Computed values

CaAcInBr6 (space group P-31c) was studied in r2SCAN+rVV10, where its mean atoms-in-molecules (AIM) basin volume for Ca equals 13.7 Å³, its mean atoms-in-molecules (AIM) basin volume for In equals 32.3 Å³, its mean atoms-in-molecules (AIM) basin volume for Ac equals 25.8 Å³ and its mean atoms-in-molecules (AIM) basin volume for Br equals 43.7 Å³.
Within r²SCAN, monoclinic TiGe2O6 (space group C2/c, monoclinic) is found to have a mean atoms-in-molecules (AIM) basin volume for Ti of 7.1 Å³, a mean atoms-in-molecules (AIM) basin volume for Ge of 7.5 Å³ and a mean atoms-in-molecules (AIM) basin volume for O of 15.5 Å³.
Within r²SCAN, tetragonal MnRu3Si2 (space group P4/mmm, tetragonal) is found to have a mean atoms-in-molecules (AIM) basin volume for Mn of 10.3 Å³, a mean atoms-in-molecules (AIM) basin volume for Ru of 15.7 Å³ and a mean atoms-in-molecules (AIM) basin volume for Si of 9.4 Å³.
Within r²SCAN, rhombohedral Sc4PdAgZn2 (space group R-3m, rhombohedral) is found to have a mean atoms-in-molecules (AIM) basin volume for Sc of 11.9 Å³, a mean atoms-in-molecules (AIM) basin volume for Pd of 28.4 Å³, a mean atoms-in-molecules (AIM) basin volume for Ag of 27.4 Å³ and a mean atoms-in-molecules (AIM) basin volume for Zn of 23.3 Å³.
tetragonal MoCrNi2 (space group I4/mmm, tetragonal) was studied in r²SCAN, where its mean atoms-in-molecules (AIM) basin volume for Mo equals 14.2 Å³, its mean atoms-in-molecules (AIM) basin volume for Cr equals 10.2 Å³ and its mean atoms-in-molecules (AIM) basin volume for Ni equals 12.2 Å³.
Within r2SCAN+U, Zn2Ni3O8 (space group C2/m) is found to have a mean atoms-in-molecules (AIM) basin volume for Zn of 9.6 Å³, a mean atoms-in-molecules (AIM) basin volume for Ni of 6.6 Å³ and a mean atoms-in-molecules (AIM) basin volume for O of 10.9 Å³.
Within r²SCAN, orthorhombic Sc9Ni5Ge8 (space group Immm, orthorhombic) is found to have a mean atoms-in-molecules (AIM) basin volume for Sc of 12.0 Å³, a mean atoms-in-molecules (AIM) basin volume for Ni of 15.8 Å³ and a mean atoms-in-molecules (AIM) basin volume for Ge of 23.0 Å³.
orthorhombic MnAl2 (space group Cmcm, orthorhombic) was studied in r²SCAN, where its mean atoms-in-molecules (AIM) basin volume for Mn equals 16.8 Å³ and its mean atoms-in-molecules (AIM) basin volume for Al equals 12.8 Å³.
Within r²SCAN, rhombohedral PdVS2 (space group R-3m, rhombohedral) is found to have a mean atoms-in-molecules (AIM) basin volume for Pd of 20.1 Å³, a mean atoms-in-molecules (AIM) basin volume for V of 8.6 Å³ and a mean atoms-in-molecules (AIM) basin volume for S of 18.5 Å³.
Within r²SCAN, tetragonal CaYAlO4 (space group I4mm, tetragonal) is found to have a mean atoms-in-molecules (AIM) basin volume for Ca of 11.2 Å³, a mean atoms-in-molecules (AIM) basin volume for Y of 12.4 Å³, a mean atoms-in-molecules (AIM) basin volume for Al of 3.0 Å³ and a mean atoms-in-molecules (AIM) basin volume for O of 12.9 Å³.
monoclinic Cs4CuP2Cl12 (space group C2/m, monoclinic) was studied in r2SCAN+rVV10, where its mean atoms-in-molecules (AIM) basin volume for Cs equals 35.5 Å³, its mean atoms-in-molecules (AIM) basin volume for Cu equals 11.3 Å³, its mean atoms-in-molecules (AIM) basin volume for P equals 13.0 Å³ and its mean atoms-in-molecules (AIM) basin volume for Cl equals 29.5 Å³.
Within r²SCAN, hexagonal NbV2B6 (space group P6/mmm, hexagonal) is found to have a mean atoms-in-molecules (AIM) basin volume for Nb of 10.7 Å³, a mean atoms-in-molecules (AIM) basin volume for V of 8.3 Å³ and a mean atoms-in-molecules (AIM) basin volume for B of 7.9 Å³.
Within r²SCAN, monoclinic Cs3(HSeO4)(SeO4) (space group P21/m, monoclinic) is found to have a mean atoms-in-molecules (AIM) basin volume for Cs of 35.3 Å³, a mean atoms-in-molecules (AIM) basin volume for H of 1.3 Å³, a mean atoms-in-molecules (AIM) basin volume for Se of 8.6 Å³ and a mean atoms-in-molecules (AIM) basin volume for O of 18.3 Å³.
Within r2SCAN+rVV10, C6H7ClN4O2 (space group C2/c) is found to have a mean atoms-in-molecules (AIM) basin volume for C of 7.8 Å³, a mean atoms-in-molecules (AIM) basin volume for H of 5.7 Å³, a mean atoms-in-molecules (AIM) basin volume for O of 15.3 Å³, a mean atoms-in-molecules (AIM) basin volume for N of 12.2 Å³ and a mean atoms-in-molecules (AIM) basin volume for Cl of 26.0 Å³.
Within r2SCAN+rVV10, C5H7CdCl2NO2 (space group P212121) is found to have a mean atoms-in-molecules (AIM) basin volume for N of 9.6 Å³, a mean atoms-in-molecules (AIM) basin volume for H of 5.0 Å³, a mean atoms-in-molecules (AIM) basin volume for Cd of 15.3 Å³, a mean atoms-in-molecules (AIM) basin volume for C of 11.3 Å³, a mean atoms-in-molecules (AIM) basin volume for O of 15.5 Å³ and a mean atoms-in-molecules (AIM) basin volume for Cl of 31.2 Å³.
tetragonal NiPdZn6 (space group P4/mmm, tetragonal) was studied in r²SCAN, where its mean atoms-in-molecules (AIM) basin volume for Ni equals 13.1 Å³, its mean atoms-in-molecules (AIM) basin volume for Pd equals 17.4 Å³ and its mean atoms-in-molecules (AIM) basin volume for Zn equals 12.5 Å³.
hexagonal Cu2Ga (space group P-62m, hexagonal) was studied in r²SCAN, where its mean atoms-in-molecules (AIM) basin volume for Cu equals 12.2 Å³ and its mean atoms-in-molecules (AIM) basin volume for Ga equals 13.2 Å³.
orthorhombic Al(OH)3 (space group P212121, orthorhombic) was studied in r²SCAN, where its mean atoms-in-molecules (AIM) basin volume for Al equals 3.2 Å³, its mean atoms-in-molecules (AIM) basin volume for O equals 13.0 Å³ and its mean atoms-in-molecules (AIM) basin volume for H equals 1.5 Å³.
monoclinic Zr2VTe4 (space group C2/m, monoclinic) was studied in r2SCAN+rVV10, where its mean atoms-in-molecules (AIM) basin volume for Zr equals 15.8 Å³, its mean atoms-in-molecules (AIM) basin volume for V equals 12.7 Å³ and its mean atoms-in-molecules (AIM) basin volume for Te equals 34.7 Å³.
Within r²SCAN, CuS2 (space group Pa-3) is found to have a mean atoms-in-molecules (AIM) basin volume for Cu of 11.0 Å³ and a mean atoms-in-molecules (AIM) basin volume for S of 18.7 Å³.
CaMg2Zn (space group Cmcm) was studied in r²SCAN, where its mean atoms-in-molecules (AIM) basin volume for Ca equals 16.6 Å³, its mean atoms-in-molecules (AIM) basin volume for Mg equals 16.9 Å³ and its mean atoms-in-molecules (AIM) basin volume for Zn equals 46.3 Å³.
monoclinic TiNi2Pt8 (space group C2/m, monoclinic) was studied in r²SCAN, where its mean atoms-in-molecules (AIM) basin volume for Ti equals 8.5 Å³, its mean atoms-in-molecules (AIM) basin volume for Ni equals 10.2 Å³ and its mean atoms-in-molecules (AIM) basin volume for Pt equals 16.3 Å³.
Within r²SCAN, rhombohedral BaZrF6 (space group R-3m, rhombohedral) is found to have a mean atoms-in-molecules (AIM) basin volume for Ba of 23.6 Å³, a mean atoms-in-molecules (AIM) basin volume for Zr of 9.8 Å³ and a mean atoms-in-molecules (AIM) basin volume for F of 15.1 Å³.
orthorhombic Sr2Cu3Ga5 (space group Ibam, orthorhombic) was studied in r²SCAN, where its mean atoms-in-molecules (AIM) basin volume for Sr equals 18.4 Å³, its mean atoms-in-molecules (AIM) basin volume for Cu equals 18.1 Å³ and its mean atoms-in-molecules (AIM) basin volume for Ga equals 20.0 Å³.